First-principles data

1. amorphous HfO2 bearing 6.7 OH groups per square nanometer, surface Hf atom (bonded to 6 O, and to Cl of the adsorbate; 1.4 Å below the adsorbate-free surface's top heavy atom) beside reacted HCl (split into Cl (on Hf) and H (on O)), adsorbate coverage of 0.84 per nm²: PBEsol ΔSCF on r²SCAN+rVV10 geometries (remark: its lab check passed, but had no case like this; one small patch, and a learned potential made the glass; other products may be lower; less sure for a transition metal in a compound) E_B(Hf 4f7/2) − E_B(substrate Hf 4f7/2) 0.92 eV